Simulation summary

rev-vdW-DF2 predicts that the band of the bend of OH bonded to Si (mixed with the Si-O stretch of OH bonded to Si; motion of the slab's own bonds; the lower in wavenumber of 2 such; one mode per cell) at the reacting site after the step O-H* + Hf(MeCp)2Me(OMe) → O-Hf(MeCp)Me(OMe)* + MeCpH on hydroxylated (101) face of α-cristobalite SiO2 with 4.9 OH nm⁻² present as single silanols (1.6 nm² cell) (remark: not checked against measurements; the product may have lower forms) has a per-cell infrared absorption intensity for light polarized normal to the surface of 5.6 km/mol.
r²SCAN predicts that Cr(Al) in Al7BN8 (space group Cm, no. 8) (an ordered alloy, on the 4b site with 4 N neighbours at a mean 1.90 Å) has an unpaired electron number in the q = +3 state of 0.0, an unpaired electron number in the q = +2 state of 1, an unpaired electron number in the q = +1 state of 2, an unpaired electron number in the q = 0 state of 3, an unpaired electron number in the q = -1 state of 4 and a local magnetic moment on the Cr atom in charge state +2, within its PAW sphere of 1.00 Bohr magnetons.
RPBE//rev-vdW-DF2 predicts that the reaction 3 MoO2Br2(g) + 8 HCOOH(g) → Mo(s) + 2 MoOBr3(g) + 8 CO2(g) + 4 H2(g) + 4 H2O(g) (remark: this method missed its lab check, putting depositions too far uphill) has an electronic energy of reaction of -0.14 eV, a Gibbs free energy of reaction at 200 °C and 1 bar partial pressure of each gas of -5.01 eV, a Gibbs free energy of reaction at 300 °C and 1 bar partial pressure of each gas of -5.86 eV and a Gibbs free energy of reaction at 400 °C and 1 bar partial pressure of each gas of -6.72 eV.
ωB97M-V//ωB97X-D3(BJ) predicts that the gas-phase dissociative electron attachment e⁻ + Co(CO)(NO)(PMe3) → Co(CO)(NO)⁻ + PMe3 (remark: not checked against measurements; spin-contaminated) has a 0 K thermochemical threshold energy of 0.02 eV.
DD-RSH-CAM predicts that Nb on Sb's site in orthorhombic Sb2Se3 (space group Pnma) (on the 4c site with 6 Se neighbours at a mean 2.95 Å) (remark: this charge state isn't settled) has a nearest-neighbor Nb-Se distance (charge state +2) of 2.57 Å, a displacement of Nb from the lattice site in charge state +2 of 0.67 Å, a nearest-neighbor Nb-Se distance (charge state +1) of 2.64 Å, a displacement of Nb from the lattice site in charge state +1 of 0.44 Å, a nearest-neighbor Nb-Se distance (charge state 0) of 2.67 Å and a displacement of Nb from the lattice site in charge state 0 of 0.42 Å.
LAK on r²SCAN geometries predicts that an O atom (bonded to 1 Ga and 3 Zn; 3.55 Å from the defect) at interstitial H (charge +1; as a hydroxyl; nearest metals Zn at 2.3 Å, Ga at 2.3 Å, Zn at 2.8 Å, Ga at 2.9 Å and Ga at 3.0 Å) in non-crystalline In–Ga–Zn oxide with [In]:[Ga]:[Zn] = 1:3:2 (remark: such values missed their lab check; a learned potential made the glass; includes a lasting rearrangement of the glass) has a ¹⁷O quadrupolar coupling constant C_Q of 2.62 MHz.
PBEsol on r²SCAN+rVV10 geometries predicts that a shorted capacitor of polar (Pca21) Hf0.5Zr0.5O2 (001) between TiN(110) electrodes (8 cation planes thick, ordered alloy, rock-salt TiN strained to fit the film, abrupt single-domain model, polarization counted from cubic fluorite) (remark: not checked against measurements) has an out-of-plane E-field in the film (negative if depolarizing) of -7.4 MV/cm.
HSE06-D3(BJ)//r²SCAN+rVV10 with a CCSD(T) cluster correction gives the etch step (*Si)3SiBr + H2O(g) → (*Si)3Si(OH) + HBr(g) (H2O replacing Br) on (111) surface of silicon with every outermost atom terminated by a single bromine atom (1.15 nm² cell) (remark: not checked against measurements) an adsorption energy of the pre-reaction complex (negative if exothermic) of -0.14 eV, an energy of the separated products relative to the separated reactants of 0.18 eV, a ΔE_rxn from isolated reactants to adsorbed products (before desorption) of -0.13 eV and an E_des of the gaseous product of 0.31 eV.